r2SCAN+rVV10 gives one NH3 molecule in borosilicate glass with four B to 15 Si (modelled as Si30B8O72) (at one cell's bottleneck, in a ring of 8 Si, 2 B and 10 O atoms, centred 2.02 Å from the nearest atom of the undisturbed glass, closest contact H to O 2.28 Å, at the transition state) (remark: the glass is a bond-switching model) a rigid-host harmonic ω_max of the guest of 3590 cm⁻¹, a 2nd highest harmonic frequency from the guest-only partial Hessian of 3560 cm⁻¹, an ω_harm of the guest (3rd highest mode, fixed host) of 3450 cm⁻¹, a 4th highest guest harmonic frequency in the frozen-host approximation of 1650 cm⁻¹, a 5th highest guest harmonic frequency in the frozen-host approximation of 1630 cm⁻¹ and a 6th highest guest harmonic frequency in the frozen-host approximation of 1130 cm⁻¹.
r2SCAN+rVV10 gives one CO2 molecule in amorphous GeSe2 (at one cell's lowest site, centred 3.14 Å from the nearest atom of the undisturbed glass, closest contact C to Se 3.28 Å, at rest) (remark: a learned potential made the glass) a rigid-host harmonic ω_max of the guest of 2390 cm⁻¹, a 2nd highest harmonic frequency from the guest-only partial Hessian of 1350 cm⁻¹, an ω_harm of the guest (3rd highest mode, fixed host) of 630 cm⁻¹, a 4th highest guest harmonic frequency in the frozen-host approximation of 610 cm⁻¹, a 5th highest guest harmonic frequency in the frozen-host approximation of 100 cm⁻¹ and a 6th highest guest harmonic frequency in the frozen-host approximation of 80 cm⁻¹.
r2SCAN+rVV10 predicts that one He atom in Ta₃N₅ in the amorphous state (static geometry at the minimum-energy site of one simulation cell, centre 2.53 Å from the closest atom of the guest-free glass, closest contact He···N = 2.57 Å) (remark: a learned potential made the glass) has a rigid-host harmonic ω_max of the guest of 380 cm⁻¹, a 2nd highest harmonic frequency from the guest-only partial Hessian of 380 cm⁻¹ and an ω_harm of the guest (3rd highest mode, fixed host) of 180 cm⁻¹.
r2SCAN+rVV10 gives one He atom in Sc₂O₃ in the amorphous state (static geometry at the minimum-energy site of one simulation cell, centre 2.19 Å from the closest atom of the guest-free glass, closest contact He···O = 2.31 Å) (remark: a learned potential made the glass) a rigid-host harmonic ω_max of the guest of 480 cm⁻¹, a 2nd highest harmonic frequency from the guest-only partial Hessian of 460 cm⁻¹ and an ω_harm of the guest (3rd highest mode, fixed host) of 290 cm⁻¹.
r2SCAN+rVV10 predicts that one Cl2 molecule in TiSi₂O₆ in the amorphous state (at one cell's bottleneck, in a ring of 1 Ti, 5 Si and 6 O atoms, centred 1.86 Å from the nearest atom of the undisturbed glass, closest contact Cl to O 2.69 Å, at the transition state) (remark: a learned potential made the glass; for the intact gas, which may also react with the glass) has a rigid-host harmonic ω_max of the guest of 520 cm⁻¹, a 2nd highest harmonic frequency from the guest-only partial Hessian of 260 cm⁻¹, an ω_harm of the guest (3rd highest mode, fixed host) of 240 cm⁻¹, a 4th highest guest harmonic frequency in the frozen-host approximation of 220 cm⁻¹ and a 5th highest guest harmonic frequency in the frozen-host approximation of 90 cm⁻¹.
r2SCAN+rVV10 gives one Ar atom in amorphous Na2Si2O5 (at one cell's lowest site, centred 3.01 Å from the nearest atom of the undisturbed glass, closest contact Ar to Na 3.04 Å, at rest) (remark: a learned potential made the glass) a rigid-host harmonic ω_max of the guest of 80 cm⁻¹, a 2nd highest harmonic frequency from the guest-only partial Hessian of 60 cm⁻¹ and an ω_harm of the guest (3rd highest mode, fixed host) of 30 cm⁻¹.
r2SCAN+rVV10 gives one Kr atom in a-Si:H with 10 at.% H (H₁₂Si₁₀₈ model) (static geometry at the minimum-energy site of one simulation cell, centre 2.83 Å from the closest atom of the guest-free glass, closest contact Kr···Si = 3.01 Å) (remark: a learned potential made the glass) a rigid-host harmonic ω_max of the guest of 150 cm⁻¹, a 2nd highest harmonic frequency from the guest-only partial Hessian of 110 cm⁻¹ and an ω_harm of the guest (3rd highest mode, fixed host) of 50 cm⁻¹.
r2SCAN+rVV10 gives one Ar atom in amorphous WO3 (at one cell's bottleneck, centred 2.92 Å from the nearest atom of the undisturbed glass, closest contact Ar to O 2.99 Å, at the transition state) (remark: a learned potential made the glass; its cells are open ones, with large voids) a rigid-host harmonic ω_max of the guest of 110 cm⁻¹ and a 2nd highest harmonic frequency from the guest-only partial Hessian of 70 cm⁻¹.
r2SCAN+rVV10 gives one Ar atom in amorphous SiOₓ with x = 1.5 (modelled as Si44O66) (at one cell's lowest site, centred 3.1 Å from the nearest atom of the undisturbed glass, closest contact Ar to O 3.13 Å, at rest) (remark: the glass is a bond-switching model) a rigid-host harmonic ω_max of the guest of 90 cm⁻¹, a 2nd highest harmonic frequency from the guest-only partial Hessian of 60 cm⁻¹ and an ω_harm of the guest (3rd highest mode, fixed host) of 40 cm⁻¹.
r2SCAN+rVV10 gives one CO2 molecule in amorphous GeS2 (at one cell's bottleneck, centred 1.87 Å from the nearest atom of the undisturbed glass, closest contact O to S 2.87 Å, at the transition state) (remark: a learned potential made the glass) a rigid-host harmonic ω_max of the guest of 2370 cm⁻¹, a 2nd highest harmonic frequency from the guest-only partial Hessian of 1330 cm⁻¹, an ω_harm of the guest (3rd highest mode, fixed host) of 580 cm⁻¹, a 4th highest guest harmonic frequency in the frozen-host approximation of 550 cm⁻¹, a 5th highest guest harmonic frequency in the frozen-host approximation of 190 cm⁻¹ and a 6th highest guest harmonic frequency in the frozen-host approximation of 170 cm⁻¹.
r2SCAN+rVV10 gives one triplet O2 molecule in amorphous Ga2O3 (at one cell's bottleneck, in a ring of 5 Ga and 5 O atoms, centred 1.66 Å from the nearest atom of the undisturbed glass, closest contact O to Ga 2.28 Å, at the transition state) (remark: a learned potential made the glass; bonds of the glass change; the search can miss sites where the gas takes an electron or reacts; a lower path may be missing) a rigid-host harmonic ω_max of the guest of 1410 cm⁻¹, a 2nd highest harmonic frequency from the guest-only partial Hessian of 320 cm⁻¹, an ω_harm of the guest (3rd highest mode, fixed host) of 320 cm⁻¹, a 4th highest guest harmonic frequency in the frozen-host approximation of 240 cm⁻¹ and a 5th highest guest harmonic frequency in the frozen-host approximation of 220 cm⁻¹.
r2SCAN+rVV10 predicts that one He atom in LaAlO₃ in the amorphous state (at one cell's bottleneck, in a ring of 1 Al, 3 La and 4 O atoms, centred 1.21 Å from the nearest atom of the undisturbed glass, closest contact He to O 2.15 Å, at the transition state) (remark: a learned potential made the glass; bonds of the glass change; the top is approximate, as no saddle converged) has a rigid-host harmonic ω_max of the guest of 660 cm⁻¹ and a 2nd highest harmonic frequency from the guest-only partial Hessian of 350 cm⁻¹.
r2SCAN+rVV10 gives one Ne atom in amorphous La2Si2O7 (at one cell's bottleneck, in a ring of 2 La, 3 Si and 5 O atoms, centred 0.88 Å from the nearest atom of the undisturbed glass, closest contact Ne to Si 2.48 Å, at the transition state) (remark: a learned potential made the glass; bonds of the glass change) a rigid-host harmonic ω_max of the guest of 310 cm⁻¹ and a 2nd highest harmonic frequency from the guest-only partial Hessian of 230 cm⁻¹.
r2SCAN+rVV10 predicts that one H2O molecule in amorphous Y2Si2O7 (at one cell's bottleneck, centred 1.81 Å from the nearest atom of the undisturbed glass, closest contact H to O 1.35 Å, at the transition state) (remark: a learned potential made the glass; bonds of the glass change; for the intact gas, which may also react with the glass; the gas reacts beyond the saddle; a lower path may be missing) has a rigid-host harmonic ω_max of the guest of 2320 cm⁻¹, a 2nd highest harmonic frequency from the guest-only partial Hessian of 1770 cm⁻¹, an ω_harm of the guest (3rd highest mode, fixed host) of 1650 cm⁻¹, a 4th highest guest harmonic frequency in the frozen-host approximation of 1340 cm⁻¹, a 5th highest guest harmonic frequency in the frozen-host approximation of 1140 cm⁻¹ and a 6th highest guest harmonic frequency in the frozen-host approximation of 1070 cm⁻¹.
r2SCAN+rVV10 gives one He atom in Si-rich hydrogenated amorphous silicon nitride (a-SiN:H, 13 at.% H, Si₅₂N₅₆H₁₆ supercell) (static geometry at the minimum-energy site of one simulation cell, centre 2.52 Å from the closest atom of the guest-free glass, closest contact He···H = 2.56 Å) (remark: the glass is a bond-switching model) a rigid-host harmonic ω_max of the guest of 180 cm⁻¹, a 2nd highest harmonic frequency from the guest-only partial Hessian of 90 cm⁻¹ and an ω_harm of the guest (3rd highest mode, fixed host) of 60 cm⁻¹.